First-principles data

r2SCAN run on ordered Cd0.2Zn0.8S (P3m1, No. 156) finished: max. longitudinal piezo coefficient e = 0.20 C/m², longitudinal d_max = 3.5 pC/N, largest shear component of the piezoelectric strain tensor = 6.6 pC/N, absolute value of the hydrostatic piezoelectric charge coefficient = 0.7 pC/N, max. longitudinal piezo voltage constant g = 44.9 mV m/N, max. thickness-mode k² = 0.5 %